Formula & Space group & Method & Remark & ΔHf [eV/atom] & lab value \\
\hline
Mo3 Ta4 W2 & P-3m1, trigonal & rev-vdW-DF2 & doubtful: it includes the strain energy of another functional's geometry & -0.1 & - \\
C1 N3 Ta1 Zr3 & P4mm, tetragonal & LDA & doubtful: it includes the strain energy of another functional's geometry & -1.7 & - \\
As2 Hf1 Rh2 Zr1 & P-4m2, tetragonal & PET-OMat-S (machine-learned potential) & - & -1.0 & - \\
Co1 Hf1 Mn1 Ti1 & P4mm, tetragonal & r2SCAN+rVV10 & - & -0.2 & - \\
SrBiS2Cl & C2/m & WC & doubtful: it includes the strain energy of another functional's geometry & -1.3 & - \\
As1 In4 P2 Sb1 & P-42m, tetragonal & LDA & - & -0.1 & - \\
As1 Br1 Te1 & P3m1, trigonal & r2SCAN+D4 & - & -0.3 & - \\
LaTaNi2Ge2 & P-3m1 & r2SCAN & - & -0.6 & - \\
HgIn4As4Se & R3m & r2SCAN & - & -0.4 & - \\
hexagonal Na3P & - & MACE-MPA-0 (machine-learned potential) & - & -0.3 & formation enthalpy -32 kcal/mol, or -0.347 eV/atom (Na3As type) \\
As1 La2 Te1 & P4/mmm, tetragonal & r2SCAN & - & -1.8 & - \\
Li2Cu2SeTe & P-6m2 & WC & doubtful: it relaxed to a cell whose proportions differ from the given one's by over 8% & -0.5 & - \\